Calculated properties

Q: What does B3PW91 give for Ag2Al2S3Se [C2]?
A: The theoretical largest eigenvalue gap in the neighborhood of the Fermi level is 3.251 eV and the theoretical E_LUMO − E_HOMO is 3.251 eV.

Q: What does HSE06 hybrid DFT give for Ta10Ga6N [P-31m] (remark: doubtful: the average over energy may be far from the value at the Fermi level itself, and can even change the other way)?
A: The average DOS within approximately ±0.4 eV of the Fermi level is 0.303 states/eV per atom.

Q: What does DFT (PBEsol) give for the (001) surface of Ba4AgGe [C2/c, monoclinic] (12.3 Å thick film)?
A: The work function Φ is 2.32 eV.

Task: estimate the DFT (PBEsol) result for the (100) surface of PbCdZn2Se4 [I-4] (9.2 Å film).
Answer: surface energy γ 0.31 J/m^2

Q: What does r2SCAN meta-GGA give for the (001) surface of Ta2AlO6 [P4_2/mnm, tetragonal] (13.4 Å thick film)?
A: The average nearest-neighbor distance ⟨d_NN⟩ is 1.884 Å, the slab thickness between the outermost nuclei is 12.30 Å and the minimum atomic pair distance r_min is 1.795 Å.

Q: What does SevenNet-0 (machine-learned potential) give for the (100) surface of WTi3Mo2C6 [C2/m, monoclinic] (9.2 Å thick film)?
A: The surface energy γ is 2.72 J/m^2.

Q: What does r2SCAN meta-GGA give for the neutral V_Cs defect in CsMgInAs2 [C2/m, monoclinic] (supercell of 30 atoms)?
A: The mean outward displacement of first-shell atoms from the defect site is -0.024 Å and the largest displacement of a host atom is 0.180 Å.

Q: What does HSE06 hybrid DFT give for the neutral Rh_Pd defect (site 1 of 3) in Ca4RhPd3 [P4/mmm, tetragonal] (32-atom supercell, elemental reference states) (remark: doubtful: it includes the strain energy of another functional's geometry)?
A: The formation energy is 0.78 eV.

Q: What does HSE06 hybrid DFT give for the Cd_Bi defect (site 3 of 4) in Bi4Ta2O11 [P-1, triclinic] (1 of 8 replaced)?
A: The energy of substitution is 1.10 eV.

Task: estimate the r2SCAN meta-GGA result for the O_C defect (next to 5 Nb and 1 Ti) in TiNb2WC2 [Pm, monoclinic] (1 of 8 replaced).
Answer: average DOS within approximately ±0.4 eV of the Fermi level 0.400 states/eV per atom

Task: estimate the HSE06 hybrid DFT result for the neutral V_N defect (next to 2 Al and 2 Ga) in ordered Ga0.75Al1.25NP [Pm, monoclinic] (supercell of 32 atoms).
Answer: theoretical E_LUMO − E_HOMO 0.000 eV

Task: estimate the r2SCAN meta-GGA result for the (101) surface of V8W [I4/mmm, tetragonal] (11.3 Å thick film).
Answer: work function Φ 3.88 eV

Task: estimate the HSE06 hybrid DFT result for the (110) surface of La2NiSn4 [Amm2, orthorhombic] (8.0 Å thick film).
Answer: work function Φ 3.53 eV

Task: estimate the r2SCAN meta-GGA result for YSc2AlN4 [Cmmm, orthorhombic].
Answer: cell parameter a 6.334 Å, lattice parameter b 9.069 Å and lattice parameter c 3.179 Å

Task: estimate the r2SCAN meta-GGA result for the (100) surface of Mg2ZnN2 [C2/m, monoclinic] (9.3 Å thick film).
Answer: EA 3.41 eV

Task: estimate the WC result for the Co_Ge defect (6-fold site) in titanite-type CaGe2O5 [C2/c, monoclinic] (1 of 8 replaced) (remark: doubtful: the cells may differ in a second way, such as a distortion that only some of them made, so their differences needn't come from the stated change).
Answer: theoretical largest eigenvalue gap in the neighborhood of the Fermi level 0.464 eV

Task: estimate the r2SCAN meta-GGA result for the (110) surface of NiAlGe [F-43m] (7.9 Å film).
Answer: surface energy γ 1.56 J/m^2

Q: What does PET-OMAD-S (machine-learned potential) give for the neutral Sc_Sb defect (site 2 of 2) in ScSb [P6_3/mmc, hexagonal] (Sb-rich limit, 32-atom supercell)?
A: The formation energy is 5.93 eV.

Task: estimate the DFT (PBEsol) result for a neutral Ni vacancy (11-fold site) in ScNi6P4 [P-6m2] (33-atom cell, from the pure elements).
Answer: formation energy 1.29 eV

Q: What does HSE06 hybrid DFT give for the Hg_In defect (12-fold site) in LaMnIn5 [P4/mmm, tetragonal] (1 of 20 replaced) (remark: doubtful: it includes the strain energy of another functional's geometry)?
A: The energy of substitution is 0.00 eV.

Task: estimate the HSE06+D3 result for a 2D sheet of chloromagnesite (MgCl2) (1-layer-thick film).
Answer: E_vac − E_VBM 9.22 eV

Q: What does DFT (PBEsol) give for the Al_Si defect (next to 10 Ni) in CoNi7Si2Ge2 [Pm, monoclinic] (1 of 4 replaced)?
A: The average DOS within approximately ±0.4 eV of the Fermi level is 0.494 states/eV per atom.

Q: What does DFT (PBEsol) give for the (100) surface of Co2Ni3Al2 [C2/m] (11.2 Å film)?
A: The surface energy γ is 2.56 J/m^2.

Q: What does HSE06 hybrid DFT give for the (010) surface of ordered In0.5Ga0.5P0.75As0.25 [Cm, monoclinic] (10.1 Å thick film)?
A: The average nearest-neighbor distance ⟨d_NN⟩ is 2.406 Å, the slab thickness between the outermost nuclei is 8.640 Å and the minimum atomic pair distance r_min is 2.301 Å.